Simulation summary

Q: What does MACE-MPA-0 (machine-learned potential) give for Fe2Pt3Ni3 in Pmmm?
A: The lowest optical phonon at the zone centre (negative if imaginary) is 94.59 cm⁻¹.